the Os-In compound OsIn3 in P42/mnm was studied in PBEsol, where its C33 equals 138.7 GPa, its C44 equals 72.33 GPa, its polycrystalline Poisson's ratio ν (Hill average) equals 0.265, its isotropic aggregate VP equals 4.317 km s⁻¹, its speed of sound (shear waves, polycrystal) equals 2.441 km s⁻¹ and its ΘD (elastic) equals 287.0 K.
Within PBEsol, ordered In0.25Al0.75N in P3m1 (under 16 GPa pressure) is found to have a lowest zone-center optical phonon frequency (negative if imaginary) of 85.89 1/cm, an isotropic average of the lattice thermal conductivity tensor at 300 K of 103.2 W/m-K, a 300 K lattice thermal conductivity (LTC) transverse to the c axis of 138.2 W/m-K, a lattice thermal conductivity κL along c at 300 K of 33.22 W/m-K and a mean phonon thermal conductivity κph at 300 K, excluding phonon-isotope scattering of 103.7 W/m-K.
Within sX-LDA, the Nb-Rh compound Nb3Rh in Pm-3n is found to have a N(E) within ~0.4 eV of EF of 0.701 states/eV per atom.
Cu2 La2 P1 Sb1 in P-6m2 was studied in r2SCAN, where its formation enthalpy equals -0.96 eV per atom.